DFT results

1. NH3* on Ru(10-15) bearing 2.4 pre-adsorbed N,N′-dimethylacetamidinate (Me-amd) ligands per nm², 1.69 nm² cell, Me-amd: N,N'-dimethylacetamidinate: rev-vdW-DF2 shortest bond from adsorbate N to surface Ru 2.21 Å, N-H bond length within the adsorbate 1.03 Å